According to r2SCAN meta-GGA, MgOsO4 in P21/c has an enthalpy of formation of -1.7 eV per atom.